SrMnPF (space group P4/nmm), at 300 K / r²SCAN / cubic anharmonic force as a percentage of the harmonic force at classical thermal displacements 20 / Γ_4ph as a percentage of Γ_total for heat-carrying phonons 7 / percent of lattice heat conduction due to interband phonon tunneling 2